Computed values

[PET-OMat-S (machine-learned potential)] InGaZnO4 in R3m, +3% shear strain between [11-20] and [1-100]: strain energy = 1.953 meV/atom, shearing stress = 1.675 GPa